Simulation summary

formula & space group & case & method & theoretical electronic band gap [eV] \\
\hline
AlB$_2$P$_3$ & P3m1, No. 156 & - & HISS & 1.16 \\
ScYN$_2$ & Pmmn, No. 59 & -0.75% biaxial strain in the (001) plane & DFT-r2SCAN & 0.42 \\
ordered Mg$_{0.75}$Cd$_{0.25}$O & Pmm2, No. 25 & on the lattice of Mg3ZnO4 & DFT-HSE06 & 2.62 \\
SnCsH & Ama2, No. 40 & - & DFT-r2SCAN & 0.85 \\
NbAlPb$_2$O$_6$ & Fm$\bar{3}$m, No. 225 & - & GW (G0W0 from PBEsol) & 3.29 \\
ordered Mg$_{0.75}$Zn$_{0.25}$Se$_{0.75}$Te$_{0.25}$ & Cm, No. 8 & - & PBEsol+D3 & 1.68 \\
RhBaPO$_6$ & P312, No. 149 & - & optPBE-vdW & 0.00 \\
Al$_6$P$_3$SbAs$_2$ & Cm, No. 8 & on the lattice of Ga6P3SbAs2 & HSEsol & 1.67 \\
InPt$_4$Cd$_3$ & I4/mmm, No. 139 & - & optB88-vdW & 0.00 \\
CuCo$_4$Lu$_5$ & P4/mmm, No. 123 & - & DFT-HSE06 & 0.00 \\
cesium bisulfide (CsHS) & P2$_1$/m, No. 11 & +1% biaxial strain in the (010) plane & DD-RSH-CAM & 6.01 \\
SrPt5 & P6/mmm & -2.4% biaxial strain in the (10-10) plane & DFT-HSE06 & 0.00 \\
W$_3$Se$_2$Te$_4$ & P$\bar{6}$m2, No. 187 & -2.4% uniaxial strain along [0001] & HISS & 0.55 \\
ordered Sn$_{0.5}$Ge$_{0.5}$O & P4mm, No. 99 & -4.5% biaxial strain in the (001) plane & HSE12 & 0.99 \\
ZnMg$_2$C$_3$N$_6$ & C2/m, No. 12 & at 4 GPa & HSEsol & 4.32 \\
ZnCdMgO$_3$ & P3m1, No. 156 & at 15 GPa & DFT-r2SCAN & 1.04 \\